Relaxed structures from a DFT study of the reaction Ti(CH3)Cl3* → TiCl3* + CH3* on Si-terminated C54-TiSi2(111) precovered with 8.8 CH3 per nm²

They can include metastable forms and reference structures, such as a clean host or a free molecule. Learned potentials proposed many of the starting structures, and made any amorphous part.

A slab (C12H36Si48Ti24), relaxed in rev-vdW-DF2 with the first 30 atoms held:
120
Lattice="11.8869 0 0 -3.2621 11.4608 0 0 0 25" pbc="T T F"
Si 0.07 2.651 6
Si 6.014 2.651 6
Si 2.945 6.471 6
Si 8.889 6.471 6
Si -0.123 10.292 6
Si 5.82 10.292 6
Si 3.042 1.896 6.934
Si 8.986 1.896 6.934
Si -0.026 5.716 6.934
Si 5.917 5.716 6.934
Si 2.849 9.536 6.934
Si 8.792 9.536 6.934
Ti 5.072 0.384 7.256
Ti 11.016 0.384 7.256
Ti 2.004 4.204 7.256
Ti 7.947 4.204 7.256
Ti -1.065 8.024 7.256
Ti 4.879 8.024 7.256
Ti -0.968 3.448 8.19
Ti 4.975 3.448 8.19
Ti 1.907 7.269 8.19
Ti 7.85 7.269 8.19
Ti -1.162 11.089 8.19
Ti 4.782 11.089 8.19
Si 1.062 1.936 8.512
Si 7.005 1.936 8.512
Si 3.937 5.757 8.512
Si 9.88 5.757 8.512
Si 0.868 9.577 8.512
Si 6.812 9.577 8.512
Si 3.971 1.206 9.44
Si 9.94 1.17 9.433
Si 3.839 8.82 9.436
Si 0.968 5.024 9.488
Si 6.907 5.035 9.452
Si -2.12 8.811 9.476
Si 8.836 3.432 9.627
Si 2.676 11.075 9.636
Si 2.946 3.466 9.742
Si 5.824 7.237 9.708
Si 8.699 11.083 9.703
Si -0.116 7.227 9.793
Si 5.867 2.712 10.517
Si 8.795 6.49 10.635
Si 5.781 10.342 10.648
Si 0.035 2.656 10.7
Si 2.89 6.502 10.843
Si -0.193 10.356 10.787
Ti -1.125 4.894 10.95
Ti 7.862 1.14 10.951
Ti 1.783 8.811 10.953
Ti 4.927 5.001 11.094
Ti 7.702 8.761 11.123
Ti 1.977 1.156 11.158
Si 9.815 2.616 11.829
Ti 4.917 8.124 11.825
Si 3.659 10.301 11.823
Ti 10.896 0.302 11.894
Ti 5.018 0.414 11.89
Ti 1.848 4.202 11.896
Ti 7.86 4.174 11.883
Ti -1.071 7.916 12.035
Si -2.246 10.282 12.033
Si 3.89 2.679 12.137
Si 6.646 6.395 12.639
Si 6.373 2.388 12.807
Si 1.524 7.035 12.809
Si 9.337 6.029 12.974
Si 0.782 9.697 13.07
H 4.503 5.077 13.165
Si -0.033 5.351 13.259
C 3.804 4.215 13.363
Si 6.737 9.583 13.501
Si 1.185 2.278 13.622
H 2.812 4.682 13.631
H 10.158 0.868 13.728
H 8.54 0.217 13.826
H 4.411 8.132 13.824
H 5.4 0.349 14.034
H 7.971 3.945 13.961
C 6.327 11.417 14.02
H -1.309 8.259 14.119
C 8.82 4.643 14.239
C 5.02 8.97 14.221
H 4.151 3.81 14.326
C -0.542 9.047 14.33
H 4.341 9.811 14.405
C 1.611 10.874 14.355
H 9.657 3.992 14.48
H 3.509 1.683 14.623
H 10.648 2.505 14.624
C 6.318 6.189 14.572
C 2.348 7.215 14.555
H 3.219 6.552 14.67
H -1.09 9.925 14.7
H 6.357 5.119 14.814
H 5.303 6.524 14.817
H 2.675 8.236 14.775
H 8.499 8.234 14.771
H 2.403 10.284 14.841
C -0.232 2.2 14.924
C 7.934 9.161 14.931
C 2.476 1.79 14.971
H 8.656 9.988 15.013
H 0.875 11.172 15.112
H 6.486 11.386 15.111
H 8.452 5.122 15.156
C -0.198 5.42 15.187
H 7.013 6.722 15.233
H 0.049 8.631 15.165
H 5.323 8.57 15.202
H -0.284 1.183 15.339
H 1.631 6.934 15.333
H 2.173 0.846 15.454
H -0.458 6.436 15.521
H -0.95 4.742 15.596
H 0.768 5.141 15.632
H 0.1 2.856 15.742
H 2.454 2.569 15.756
H 7.39 9.09 15.888
